compound & space group & method & shear modulus [GPa] & Young's modulus [GPa] & Poisson ratio & density [g/cm³] & hydrostatic bulk modulus [GPa] & universal anisotropy index & experiment \\
\hline
orthorhombic lanthanum magnesium silicide La$_{3}$Mg$_{4}$Si$_{4}$ & Immm & r2SCAN & 46.2 & 112 & 0.21 & 4.01 & 63.4 & 0.10 & - \\
La4IrAsS2 & P2/m & r2SCAN+rVV10 & 34.8 & 90.1 & 0.30 & 6.82 & 73.1 & 0.41 & - \\
tetragonal aluminum tantalum oxide AlTaO$_{4}$ & I4$_{1}$md & r2SCAN & 129 & 328 & 0.27 & 7.30 & 236 & 0.84 & AlTaO4 (alumotantite, Pbcn): density = 7.47 g/cm³ \\
monoclinic FePO$_{4}$·H$_{2}$O & C2/c & r2SCAN+U & 45.4 & 113 & 0.25 & 3.19 & 67.4 & 0.75 & - \\